Simulation summary

Within r2SCAN with the gap of HSE06, with independent particles, Bi2InTaO7 (Imma) (gap: HSE06, wavelength: 1550, height: 310) is found to have a largest principal refractive index at 1550 nm of 2.40.
The (01-11) surface of TiVGaN (P-3m1) was studied in r2SCAN meta-GGA, where its γ_surf equals 1.94 J/m².
CH2ON4 (P4_12_12) was studied in r2SCAN+rVV10, where its modulus of elasticity in shear equals 7 GPa and its elastic modulus equals 18 GPa.
Within r2SCAN meta-GGA, Cs2Ag3In (Pmma) is found to have a mean atomic volume of 32.2 Å3/atom.
GdVO4 (I41/amd) was studied in r2SCAN+U, where its lowest zone-centre optical mode frequency equals 88 cm-1.
Within r2SCAN meta-GGA, InHf3N2 (P6_3/mmc) is found to have a width of the hyperbolic energy window of 0.00 eV, a CIELAB chroma of 9, a lightness L* of 82.4, a CIELAB red–green component of -1, a colour coordinate b* of 9 and a lowest principal plasma energy of 3.01 eV.
Within r2SCAN+rVV10, Li2ZnGeO4 (lithium zinc orthogermanate) (Pc) is found to have a net magnetic moment μ of 0.00 μ_B/atom.
Al5As3S3 (Pmm2) was studied in r2SCAN meta-GGA, where its theoretical density equals 3.01 g/cc, its signed distance to the hull of all other phases (positive above) equals 25 meV per atom and its cohesive energy of the solid equals 4.10 eV per atom.
Sr2Ti3O8 (C2/m) was studied in perturbation theory (r2SCAN+U), where its electronic contribution to the dielectric constant as entered in AMSET equals 4.3.
Within r2SCAN meta-GGA, Hf4In5Al (P4/m) is found to have a net magnetic moment μ of 0.00 μ_B/atom.
Within strained cells' stresses (r2SCAN), KLiO (Cmce) (temperature: 300, bands: hse06, carriers: electrons, doping: 19) is found to have a P-wave modulus M as provided to AMSET of 65 GPa.
Bi5Ti2O12 (11-2) (C2/m) was studied in r2SCAN meta-GGA, where its γ_surf equals 0.45 J/m².
Within r2SCAN meta-GGA, HoRhGe (Pnma) is found to have a K_0 of 132 GPa.
Sc3Pt2In3 (Cmcm) was studied in r2SCAN, for the best-conducting or the mean polarisation (remark: above a zero of ε1 at 1.57 eV that is too damped to count), where its lowest plasmon energy ħω_p (highest-conductivity or averaged polarization) equals 12.86 eV.
Within r2SCAN meta-GGA, Hf8C3N2 (221) (C2/m) is found to have a γ_surf of 1.95 J/m².
Nb2Pd3Se8 (Pbam) was studied in r2SCAN+rVV10, where its theoretical density equals 6.50 g/cc, its signed distance to the hull of all other phases (positive above) equals -37 meV per atom and its cohesive energy of the solid equals 4.45 eV per atom.